wurtzite GaN (P63mc), interstitial N, charge +2, spin 1/2, about C1 symmetry, nucleus: Ga with 4 N at 1.89 to 2.05 Å, 2.77 Å from the atom with the most spin; HSE06 (remark: the isotropic part lacks core polarization); ⁶⁹Ga A-tensor eigenvalue of least magnitude: 45.3 MHz; ⁶⁹Ga principal hyperfine coupling constant (second largest in magnitude): 45.6 MHz; ⁶⁹Ga A-tensor eigenvalue of largest magnitude: 109 MHz